DFT results

Formula & Space group & Case & Functional & Remark & Result \\
\hline
ordered Cd0.5Hg0.5Te & P3m1 & - & Stillinger-Weber (force field) & - & atomic volume 33.8 A^3/atom \\
ordered InGa0.5Al0.5S3 & P-6m2 & - & HSE06@PBE & - & theoretical E_g 1.30 eV \\
Zn2SnGeO6 & R3 & - & PBEsol & doubtful & hole effective mass (harmonic mean over directions) 2.345 m0 \\
Ga3P2N & - & sheet & PBEsol & - & EA 3.70 eV \\